Simulation summary

tetragonal BiOI, freestanding sheet, 1 layer by rev-vdW-DF2 -> IP 6.44 eV
CaCN2 (11-20) surface [R-3m], 7.4 Å film by DFT (PBEsol) -> IP 4.59 eV
ordered PbS0.25Se0.25Te0.5 (010) surface [C2/m], 4.4 Å film by DFT (PBEsol) -> IP 4.76 eV
BiSbSe2Te, sheet by DFT-LDA -> IP 5.87 eV